| Compound | Space group | Case | Method | Density of states within about 0.4 eV of the Fermi level [states/eV per atom] |
|---|---|---|---|---|
| B82-AlZr2 | - | neutral Al_Zr center (14-fold site), supercell of 36 atoms | GGA-PBEsol | 0.823 |
| WNbS2Se2 | P3m1 | P substituting for S (next to 3 W), 1 in 8 | DFT-LDA | 0.486 |